r²SCAN run on SrLa2PtO5 (strontium lanthanum platinum oxide) [P4/mbm] (remark: has imaginary modes) finished: largest imaginary phonon frequency = -113 cm⁻¹, maximum phonon wavenumber = 716 cm⁻¹
r²SCAN run on ZrTaN (zirconium tantalum nitride) [P4/nmm] finished: plasma frequency along the a axis = 5.6 eV, plasma energy along the c axis = 4.6 eV
r2SCAN+rVV10 and r2SCAN run on CuGa4AlTe8 (copper gallium aluminum telluride) [P-42m] finished: piezoelectric stress coefficient e33 maximized over crystal orientation = 0.05 C m⁻², maximum longitudinal piezoelectric strain coefficient = 0.7 pC/N, max. piezo charge constant d (shear mode) = 1.7 pC/N, unsigned hydrostatic piezo coefficient dh = 0.0 pC/N, longitudinal g_max = 6.6 mV m/N, largest electromechanical coupling k_t² = 0.0 %
r²SCAN run on S1 Se7 Zn8 [F-43m] finished: rms atomic displacement of zinc per Cartesian direction at 298 K = 0.112 Å, rms atomic displacement of selenium per Cartesian direction at 298 K = 0.096 Å, rms atomic displacement of sulfur per Cartesian direction at 298 K = 0.095 Å
r²SCAN run on Re1 S1 Te1 [F-43m] finished: vibrational Helmholtz free energy at 50 K = 39 meV atom⁻¹, vibrational Helmholtz free energy at 100 K = 36 meV atom⁻¹, vibrational Helmholtz free energy at 200 K = 20 meV atom⁻¹, vibrational Helmholtz free energy at 298 K = -6 meV atom⁻¹, vibrational Helmholtz free energy at 600 K = -126 meV atom⁻¹, vibrational Helmholtz free energy at 1000 K = -345 meV atom⁻¹
r2SCAN+rVV10 run on BaFe2Se3 (barium iron selenide) [Pmc2_1], at 300 K finished: third-order force as a percentage of the second-order force for classical thermal displacements = 21, Γ_4ph as a percentage of Γ_total for heat-carrying phonons = 21, wave-like tunneling share of κL in percent = 27
r2SCAN + SOC run on CaP (calcium phosphide) [P-62m], CB electrons (remark: The undoped crystal's own electrons and holes change the coefficient by 10 μV/K or more up to 10¹⁸ per cm³ at 600 K and up to 10¹⁹ at 900 K, and the second set's often at heavier doping and lower temperature too. Those values hang on the gap, and on giving electrons and holes the same relaxation time. r2SCAN usually makes a gap too narrow. HSE06 gives these bands a gap of 0.97 eV) finished: Seebeck coefficient at 600 K and a carrier concentration of 1e+18 cm⁻³ = -574 uV/K, Seebeck coefficient at 600 K and a carrier concentration of 1e+19 cm⁻³ = -411 uV/K, Seebeck coefficient at 600 K and a carrier concentration of 1e+20 cm⁻³ = -229 uV/K, Seebeck coefficient at 600 K and a carrier concentration of 1e+21 cm⁻³ = -107 uV/K
r2SCAN+rVV10 and r2SCAN run on Ag2 Ba1 Ge1 S3 Se1 [P1] finished: piezoelectric stress coefficient e33 maximized over crystal orientation = 0.21 C m⁻², maximum longitudinal piezoelectric strain coefficient = 4.9 pC/N, max. piezo charge constant d (shear mode) = 11.2 pC/N, unsigned hydrostatic piezo coefficient dh = 2.3 pC/N, longitudinal g_max = 47.4 mV m/N, largest electromechanical coupling k_t² = 0.7 %